DFT results

amorphous phase of InGaZnO4 (270 K/ps quench), Ga atom (bonded to 4 O; 3.31 Å from the defect) at an O vacancy (charge 0; the missing O was bonded to 2 In and 2 Zn; nearest metals In at 1.4 Å, Zn at 2.0 Å, Zn at 2.0 Å, Zn at 3.3 Å and Ga at 3.3 Å) by r2SCAN (remark: not checked against measurements; a learned potential made the glass; the structure isn't a minimum in HSE06; includes a lasting rearrangement of the glass; with the core hole its sign may differ) -> initial-state Ga 1s core-level binding energy shift relative to the Ga average in the defect-free film -0.28 eV, initial-state Ga 1s core-level shift (CLS) from the same atom's binding energy in the pristine structure -0.23 eV